Computed values

rhombohedral lanthanum aluminium oxide, vacancy–Ca defect pair (Vac<sub>O</sub>–Ca<sub>La</sub>), charge +1, atom: Ca with 11 O at 2.44 to 2.87 Å and 2 Al at 3.12 to 3.13 Å, part of the defect by HSE06 ΔSCF on r²SCAN geometries (remark: such values missed their lab check, which had only other elements) → core-level Ca 2p binding-energy shift (relative to Ca on La's site at charge -1) 0.22 eV